We ran r2SCAN on HSE06 geometries on a W dopant on a Hf site neighboring a native O interstitial in baddeleyite-type HfO$_{2}$ (charge -1, spin 1/2, about C1 symmetry, nucleus: Hf with 7 O at 2.03 to 2.32 Å, 3.4 Å from the atom with the most spin, mean of 2 alike) (remark: hardly checked against measurements for such a metal; the isotropic part lacks core polarization) and found that its isotropic ¹⁷⁷Hf hyperfine coupling a is 10.5 MHz and its axial ¹⁷⁷Hf hyperfine coupling b (A∥ = a + 2b) is 0.47 MHz.